First-principles data

Al4Ga2AuLa [P4/mmm], mercury on the gallium site (HgGa), 1 of 8 replaced | DFT-PBEsol | substitution energy: 0.08 eV
SnAgLu [P31m], bismuth on the tin site (BiSn) (next to 3 Ag and 6 Lu), 1 of 9 replaced | PET-MAD-S 1.6 (machine-learned potential) | substitution energy: 0.27 eV
Fe2AgS3 [Cmce], Zn substituting for Ag, 1 in 4 | DFT (r2SCAN) | substitution energy: -0.70 eV
Ti2MnIr2NiAl2 [P-4m2], Ru substituting for Ir (site 1 of 2), 1 in 8 | mBEEF (remark: doubtful: it includes the strain energy of another functional's geometry) | substitution energy: 0.78 eV